[DFT-r2SCAN] VCoB4 (P6/mmm): ρ = 5.69 g/cm³, formation energy ΔEcp relative to the most competing phases = 120 meV atom⁻¹, cohesive energy = 6.07 eV atom⁻¹, electronic density of states at the Fermi level N(EF) = 0.23 per eV per atom
[DFT-r2SCAN] Gd2RuO5 (P4_2/m, no. 84): ρ = 7.44 g/cm³, formation energy ΔEcp relative to the most competing phases = 70 meV atom⁻¹, cohesive energy = 6.32 eV atom⁻¹
[r²SCAN+rVV10] ordered Sn0.5Ge0.5O2 (P-42_1m, no. 113): ρ = 6.68 g/cm³, formation energy ΔEcp relative to the most competing phases = 40 meV atom⁻¹, cohesive energy = 5.04 eV atom⁻¹
[DFT-r2SCAN] Sc2VFe3 (P6_3/mmc, no. 194): ρ = 5.59 g/cm³, formation energy ΔEcp relative to the most competing phases = 5 meV atom⁻¹, cohesive energy = 4.58 eV atom⁻¹, electronic density of states at the Fermi level N(EF) = 0.74 per eV per atom